First-principles data

Within r2SCAN meta-GGA, BiInNb₆ [Pm3̄] is found to have an average volume per atom of 19.0 Å^3/atom.
Within r2SCAN meta-GGA, Ni₃TeO₆ (nickel orthotellurate) [Ia3̄] is found to have a net magnetic moment μ of 0.00 μB/atom.
OF₆C [Cmm2] was studied in the Bethe-Salpeter equation for an X-ray absorption spectrum (on r2SCAN's bands), where its BSE absorption cross-section at the first O K-edge peak equals 10.45 Mb.
Within HSE06 hybrid DFT, TiLi₂S₃ [C2/c] is found to have a theoretical minimum direct band gap of 2.04 eV.
Within r2SCAN meta-GGA, SrCs₂SiSe₄ [P2₁/c] is found to have a theoretical density of 4.27 g/cm^3, an E_compound − E_competing phases of 5 meV atom⁻¹ and a cohesive energy of 3.72 eV/atom.
Within r2SCAN, from the optical spectrum, In₂RhMg [Fm3̄m] is found to have a free-carrier plasma frequency ωp of 6.04 eV.
Within r2SCAN meta-GGA, the (112̄2) surface plane of AlScTeO₆ [P312] is found to have a surface energy per unit area of 1.45 J m-2.
Cu₃RbO₂ [C2/m] was studied in HSE06 hybrid DFT, where its net magnetic moment μ equals 0.00 μB/atom.
HfB₂O₅ [I4₁/amd] was studied in harmonic phonons in HSE06 (as a correction to r2SCAN's), where its maximum HSE06 phonon frequency at Γ (no NAC) equals 1550 cm^-1, its HSE06 imaginary soft-mode frequency (most negative value, 0 if none) equals -108 cm^-1, its lowest zone-center optical phonon frequency (HSE06, imaginary shown as negative) equals -105 cm^-1, its HSE06-calculated lowest vibrational frequency among modes that double the unit cell (negative for an unstable mode) equals -108 cm^-1 and its highest phonon frequency calculated with HSE06 equals 1715 cm^-1.
Within Boltzmann equation in PET-MAD, on a structure that the potential relaxed and DFT didn't, Ca₂SnO₄ (calcium orthostannate) [Pbca] (temperature: 300) is found to have a wave-like tunneling fraction of κL at room temperature from the Boltzmann transport equation with a machine learning potential of 9.76 %, a relative weight of the four-phonon channel in the scattering of phonons that carry heat, from MLIP-based Boltzmann transport at room temperature of 6.0 %, a MLIP-BTE mean free path Λ50 at 50% thermal conductivity accumulation at room temperature of 30.0 nm, a κL along a at room temperature (MLIP, BTE) of 6.48 W/(m K), a lattice thermal conductivity along the b axis at room temperature from the Boltzmann transport equation with a machine-learning potential of 6.11 W/(m K) and a lattice thermal conductivity κL in the c direction at room temperature from the phonon BTE with a machine learning interatomic potential of 5.90 W/(m K).
Within r2SCAN meta-GGA, the (1 2 0) surface plane of WOI₄ [I4/m] is found to have a work function of 5.69 eV.
Y5Zr6NbN12 [P4/mmm] was studied in DFT (PBEsol), where its theoretical density equals 6.85 g/cm^3, its E_compound − E_competing phases equals 83 meV atom⁻¹ and its DOS at EF equals 0.25 per eV per atom.
Within r2SCAN+rVV10, SnGa₂In₂Te₄ [C2] is found to have a heat of formation of -0.34 eV/atom.
Sn2Ge [P43212] was studied in HSE06 hybrid DFT, where its theoretical bandgap equals 0.53 eV.
Within DFT-LDA, ZnHf₂Ge₂As₂ [P4̄m2] (compare: mixture) is found to have a V0 (LDA) of 17.67 Å^3/atom and an E_form calculated within the LDA of -0.609 eV/atom.
Rh₂AlO₆ [P4₂/mnm] was studied in r2SCAN meta-GGA, where its highest magnetic moment on any atom equals 0.30 Bohr magnetons, its volume magnetization μ0M equals 0.00 T, its magnitude of the spin polarisation P at the Fermi energy equals 0.00 % and its energy of the lowest non-ferromagnetic order relative to the ferromagnetic state equals -5.3 meV per magnetic atom.